When V_Ge near the interface of SiO₂ on strain-relaxed Si₀.₂₅Ge₀.₇₅(001) (6.1 Å into Si₀.₂₅Ge₀.₇₅ from interface 2, local environment 3 Ge + 1 Si) is calculated with r2SCAN (remark: one site in one model; one charge is only metastable; a nearby site is lower; a lower state of another sort isn't counted; the same calculation in HSE06 missed its lab check), the ε(-2/-3) − E_VBM, Si₀.₂₅Ge₀.₇₅ is 0.61 eV.